Simulation summary

With r2SCAN, we obtain for Au₃Zn₇ (C2/m, no. 12) an imaginary part of the dielectric constant due to interband transitions at 0.5 eV of 93, an imaginary part of the dielectric constant due to interband transitions at 0.75 eV of 40, an imaginary part of the dielectric constant due to interband transitions at 1 eV of 35, an imaginary part of the dielectric constant due to interband transitions at 1.25 eV of 32, an imaginary part of the dielectric constant due to interband transitions at 1.5 eV of 26 and an imaginary part of the dielectric constant due to interband transitions at 2 eV of 16. Calculations on ScCu3Ga2 (P63/mmc) with r2SCAN yield an imaginary part of the dielectric constant due to interband transitions at 3 eV of 11 and an imaginary part of the dielectric constant due to interband transitions at 5 eV of 8.7.